First-principles data

According to SCAN, CaPbNb2O6 [P4/mmm] (remark: doubtful: it includes the strain energy of another functional's geometry) has a formation energy of -2.5 eV per atom.

At the PBE level, ScTaIr6B [F-43m] shows a formation energy of -0.7 eV per atom.

At the LDA level, BiPSTe2 [R3m] shows a formation energy of -0.1 eV per atom.

At the PBE level, CdGa2O4 [R3m] (remark: doubtful: it includes the strain energy of another functional's geometry) shows a formation energy of -1.5 eV per atom. In experiments on CdGa2O4 (Fd-3m), the formation enthalpy is -324.1 kcal/mol, or -2.008 eV/atom (298 K).

According to PBEsol, InAlO3 [C2/m] has a formation energy of -2.4 eV per atom.

According to SevenNet-0 (machine-learned potential), InAgO [C2/c] has a formation energy of -0.4 eV per atom.

At the r2SCAN level, a 2D sheet of AsSbSeTe2 (remark: doubtful: it includes the strain energy of another functional's geometry) shows a formation energy of -0.1 eV per atom.

According to PBEsol, WMoO5 [C2/m] (C2/m order with 71% unlike pairs) has a formation energy of -2.1 eV per atom.

At the PBE level, C2Si5 [R3m] shows a formation energy of 0.6 eV per atom.

According to MACE-MPA-0 (machine-learned potential), LaTiSc2O6 [I-42m] has a formation energy of -3.2 eV per atom.

According to RPBE, MoRe [P3m1] (remark: doubtful: it includes the strain energy of another functional's geometry) has a formation energy of 0.2 eV per atom.

According to PBE+U, MgNiB3O7 [Cmme] has a formation energy of -2.4 eV per atom.

According to PBE, Pb2ZrRuO6 [Pmm2] (remark: doubtful) has a formation energy of -1.7 eV per atom.

At the PBE level, Zr2O3Te [Pmm2] shows a formation energy of -2.6 eV per atom.

At the PBE level, ScAlN2 [P3m1] shows a formation energy of -1.4 eV per atom.

According to PBE, NiCoAl2 [P4/mmm] has a formation energy of -0.6 eV per atom.

According to MS2, GeBiSb3Se7 [P3m1] (remark: doubtful: it includes the strain energy of another functional's geometry) has a formation energy of -0.2 eV per atom.

At the SevenNet-0 (machine-learned potential) level, Pb2ScTaO6 [Amm2] shows a formation energy of -2.4 eV per atom.

According to PBEsol, Cs4SnS4 [P-43m] has a formation energy of -1.0 eV per atom.

At the PBE+U level, MnCo2TiF10 [P21/c] shows a formation energy of -2.9 eV per atom.

At the RPBE level, ScYN2 [P4/mmm] shows a formation energy of -1.6 eV per atom.

According to PET-MAD-S 1.6 (machine-learned potential), In2Ga4PAs5 [Pm] has a formation energy of -0.4 eV per atom.

According to MACE-MPA-0 (machine-learned potential), ordered In0.2Ga0.4Al0.4Sb [Imm2] has a formation energy of -0.2 eV per atom.

At the MACE-MPA-0 (machine-learned potential) level, cubic Laves phase HfZn2 shows a formation energy of -0.2 eV per atom.

At the PBE level, WNbS3Se [P3m1] (remark: doubtful: it includes the strain energy of another functional's geometry) shows a formation energy of -0.9 eV per atom.

According to LDA, Nb2O5 [Pmmn] (remark: doubtful: it includes the strain energy of another functional's geometry) has a formation energy of -3.0 eV per atom. In experiments on Nb2O5 (phase not stated), the formation enthalpy is -1905 kJ/mol (298 K).

At the LDA level, ordered Ta0.5Nb0.5Co3 [P4/mmm] shows a formation energy of -0.3 eV per atom.

At the PBEsol level, PdNi3Si4 [Pmc21] (remark: doubtful: it includes the strain energy of another functional's geometry) shows a formation energy of -0.5 eV per atom.

At the AM05 level, CuNi7 [Fm-3m] (remark: doubtful: it includes the strain energy of another functional's geometry) shows a formation energy of 0.0 eV per atom.

At the PET-OMAD-S (machine-learned potential) level, ordered Sn0.25Ge0.75C [C2/m] shows a formation energy of 0.6 eV per atom.

According to r2SCAN+D3(BJ)-ATM, ordered Ta0.25Nb0.75O2 [P2/m] (remark: doubtful: it includes the strain energy of another functional's geometry) has a formation energy of -2.8 eV per atom.

According to PBE, ordered Ba0.5Sr0.5HfO3 [P4/mmm] has a formation energy of -3.4 eV per atom.